formula & symmetry & case & theory & ionization energy [eV] \\
\hline
NiSe (0001) & P6₃/m & t_film = 3.7 Å & DFT-LDA & 5.17 \\
NaAlP2Se6 & - & sheet & MS0 & 6.48 \\
GaBaSbF (101) & P4/nmm & t_film = 8.3 Å & DFT (PBEsol) & 3.96 \\
LuLiF₄ (001) & I4₁/a & t_film = 10.5 Å & DFT (r2SCAN) & 8.93 \\